First-principles data

At the r2SCAN level, a Ga dopant on a Ca site in calcium fluoride (Fm-3m) shows a Bader charge of the Ga atom (defect charge -3) of -0.45 e. According to r2SCAN, a Ga dopant on an In site in ordered In0.5Al0.5P (P-4m2) has a Bader charge of the Ga atom (defect charge 0) of 0.94 e.